First-principles data

Q: What does BLYP give for D022 VNi3?
A: The V spin moment is 0.00 μ_B and the Ni spin moment is 0.00 μ_B.

Task: estimate the RPBE result for A15 V3Ga (#223).
Answer: V spin moment 0.26 μ_B